Computed values

[r2SCAN+rVV10] Ir1 S6 Te2 (space group #12) (remark: metallic, and in good metals electrons carry most of the heat): bulk-to-shear modulus ratio = 2.29, vl = 3.22 km s⁻¹, transverse wave speed cT = 1.69 km s⁻¹, average sound speed v_avg = 1.89 km s⁻¹, Debye temperature (ΘD) = 199 K, κL,min = 0.46 W/m-K
[r2SCAN] Ag1 Cu2 La3 (space group #123): formation energy per atom = -0.2 eV atom⁻¹
[r2SCAN+U] Cr1 Fe2 O24 P6 Ti3 (space group #1): shear modulus μ = 52.5 GPa, elastic modulus (E) = 140 GPa, Poisson's ratio ν = 0.33, volumetric mass density = 3.32 g cm⁻³, K = 140 GPa, universal anisotropy index A^U = 0.36
[r2SCAN] K1 O13 Ta5 (space group #57): formation energy per atom = -3.1 eV atom⁻¹
[r2SCAN] MgZr2Pd3 (space group P-3m1): worst-axis ρ0λ = 14.8 ×10⁻¹⁶ Ω m²
[r2SCAN shifted to the HSE06 gap] Rb5UO6 (space group C2/m): index of refraction along b at a wavelength of 589 nm = 1.82, refractive index along the a axis at 589 nm = 1.83, refractive index n for 589 nm light polarised normal to (001) = 2.30
[r2SCAN] Ir1 Mg1 Pd1 Zr1 (space group #216): mean Mg Bader volume = 5.3 Å3, mean Zr Bader volume = 12.8 Å3, mean Ir Bader volume = 27.3 Å3, mean Pd Bader volume = 21.6 Å3
[r2SCAN+rVV10] Ac2 Bi1 K3 S6 (space group #12): hole effective mass along [100] = 2.7 m0, mh* along b = 2.9 m0